Calculated properties

Sc3AlSi2 (Immm), +1.12% shear strain between [100] and [010] | hybrid DFT (HSE06) | calculated band gap 0.00 eV
TlAsF6 (R-3), +3% biaxial strain in the (11-20) plane | r2SCANh | calculated band gap 6.34 eV
orthorhombic dicadmium stannate, (100) in-plane biaxial strain of +2.4% | AK13 | calculated band gap 1.64 eV
Hf3GeO8 (#47) | r2SCANh | calculated band gap 3.08 eV
GaAl4N5 (I-4) | RS-DDH | calculated band gap 5.01 eV
barium metasilicate (BaSiO3) (#166), (11-20) in-plane biaxial strain of +2.4% | TASK | calculated band gap 5.18 eV
MoZr3Nb2N6 (#187), cell parameters taken from HfZr3Nb2N6 | hybrid DFT (HSE06) | calculated band gap 0.00 eV
NaScSSe (P3m1) | DD-RSH-CAM | calculated band gap 3.25 eV
magnesium metasilicate (MgSiO3) (#72) | hybrid DFT (HSE06) | calculated band gap 6.14 eV; vs measured: MgSiO3 (enstatite, Pbca): band gap = 8.8 eV (300 K, normal-incidence specular reflectance)
SrVNO2 (#46) | DFT (PBEsol) | calculated band gap 1.26 eV
Na2CdSiSe4 (#121) | HSEsol | calculated band gap 2.65 eV
YHfAs (P4/nmm) | DFT (PBEsol) | calculated band gap 0.00 eV
Cu2S (Pn-3m) | r2SCAN0 | calculated band gap 3.60 eV; vs measured: Cu2S (phase not stated): band gap = 1.2 eV (0 K)
Pb2Sn2S3Se (#166), -3% strain applied along the [0001] axis | hybrid DFT (HSE06) | calculated band gap 0.00 eV
wolframite-type scandium orthotantalate | hybrid DFT (HSE06) | calculated band gap 5.83 eV
MgHg2Zn3O6 (P3m1) | r2SCAN+D3(BJ)-ATM | calculated band gap 0.00 eV
NaLi2AgI4 (I-42m) | DFT (r2SCAN) | calculated band gap 3.69 eV
BaAu2O4 (I41/a) | DFT (PBEsol) | calculated band gap 1.53 eV
ZrTa2C (#194), cell parameters taken from ZrW2C | optB88-vdW | calculated band gap 0.00 eV
BiIn3Se6 (Pm), on the lattice of BiSb3Se6 | r2SCAN+D3(BJ) | calculated band gap 1.02 eV
wolframite indium orthotantalate | hybrid DFT (HSE06) | calculated band gap 5.30 eV
LaIr2B2N (I4/mmm), -0.8% uniaxial strain along [001] | hybrid DFT (HSE06) | calculated band gap 0.00 eV
CaZn (Pm-3m) | HISS | calculated band gap 0.00 eV
CsCuSe (Cmcm), +1.2% uniaxial strain along [100] | PBE0+SOC | calculated band gap 3.40 eV